Calculated properties

With r2SCAN+rVV10, we obtain for Si_Al (site 2 of 2) in trigonal Al2As3Ga2Sb in P3m1 (1/8 substitution) a computed gap between the highest occupied and lowest unoccupied levels of 0.000 eV.
Calculations on P substituting for In in InNbO4 in P2/c (1 in 4) with PBEsol0 yield a computed maximum gap around the Fermi energy of 3.318 eV and a computed gap between the highest occupied and lowest unoccupied levels of 3.318 eV.
Calculations on a neutral F interstitial in Bi2Sb2SeTe5 in C2/m (30-atom cell, from the pure elements) with LDA (remark: doubtful: it includes the strain energy of another functional's geometry) yield a ΔEf of -2.2 eV.
With HSE06, we obtain for a neutral Y vacancy in MgYPt2 in Fm-3m (32-atom cell) an electronic DOS in a window of about ±0.4 eV centered on the Fermi energy of 0.330 states/eV per atom.